LaY5P2As4 in C2/m, monoclinic | DFT-PBEsol | density of states within about 0.4 eV of the Fermi energy: 0.141 states/eV per atom | mixing energy relative to La3PAs2 and Y3PAs2 in the Immm structure: 11.23 meV atom⁻¹
CaIrAu in Imma, orthorhombic | DFT-PBEsol | bulk modulus K: 137 GPa
Co5Si in P4/mmm, (101) surface, 9.9 Å film | DFT-HSE06 (remark: doubtful: the cells may be in different spin or electronic states, so their differences needn't come from the stated change) | density of states within about 0.2 eV of the Fermi energy: 0.239 states/eV per atom | spin polarization around the Fermi energy: 1.05 % | largest on-site spin moment: 2.265 μB
HfTiNbPd in P4mm, tetragonal, (110)-oriented surface, film thickness 9.2 Å | DFT-r2SCAN | density of states within about 0.2 eV of the Fermi energy: 1.210 states/eV per atom
Ge3SiC4 in Cm, (010) surface, 16.3 Å film | mBEEF (remark: doubtful: it includes the strain energy of another functional's geometry) | γ_surf: 0.93 J/m2
Tl2VF6 in Fm-3m, neutral V vacancy, 36-atom cell | DFT-PBEsol | density of states within about 0.4 eV of the Fermi energy: 0.393 states/eV per atom | total magnetization of the cell: 0.000 μB | largest on-site spin moment: 0.000 μB
Ni5AlAs in P4/mmm, tetragonal | DFT-r2SCAN | a: 3.615 angstrom | c: 6.343 angstrom | volumetric mass density: 7.918 g cm⁻³ | mean nearest-neighbour distance: 2.370 angstrom | average distance from Al to its 12 nearest neighbors: 2.514 angstrom
FeGe2 in I4/mcm, Os substituting for Fe, 1 in 8 | MGGAC | density of states within about 0.4 eV of the Fermi energy: 0.367 states/eV per atom | spin polarization around the Fermi energy: -8.55 % | total magnetization of the cell: 11.75 μB | largest on-site spin moment: 2.072 μB
YFe4Ge2 in P4_2/mnm, tetragonal, (100)-oriented surface, film thickness 3.6 Å | PBEsol+DMFT | theoretical bandgap energy: 0.00 eV
Ti2Pt2SSe7 in P3m1, neutral Pt vacancy (site 2 of 2), 36-atom cell | rVV10 (remark: doubtful: the average over energy may be far from the value at the Fermi level itself, and can even change the other way) | density of states within about 0.4 eV of the Fermi energy: 0.485 states/eV per atom
Pd3NiSi2Ge2 in Pm, monoclinic | DFT-r2SCAN | volumetric mass density: 8.138 g cm⁻³ | mean nearest-neighbour distance: 2.407 angstrom | a: 5.565 angstrom | lattice constant b: 3.485 angstrom | c: 6.097 angstrom | interaxial angle β in the conventional cell: 90.25 deg
TiPdNi2Ge2 in P4mm, tetragonal, gallium at the germanium position (next to 4 Ni, 4 Pd and 1 Ti), 1/8 substitution | DFT-r2SCAN | substitution energy E_sub: 0.00 eV